DFT results

RhZnSr$_{2}$O$_{6}$ (space group Fm$\bar{3}$m)
functional: r²SCAN shifted to the HSE06 gap
long-wavelength refractive index: 3.10
electronic dielectric constant: 9.59
refractive index at 589 nm: 1.80
optical absorption edge at 1 μm⁻¹ (direct transitions only): 1.12 eV
calculated E$_{onset}$ − E$_{g}$: 0.16 eV
optical absorption edge at 10 μm⁻¹ (direct transitions only): 1.46 eV

MgFeVP$_{4}$O$_{14}$ (space group P1)
functional: r²SCAN+U shifted to the HSE06 gap
long-wavelength refractive index: 1.68
electronic dielectric constant: 2.81
refractive index at 589 nm: 1.70
Δn (long-wavelength limit): 0.069
Δn(589 nm): 0.080
Abbe number V$_{d}$: 28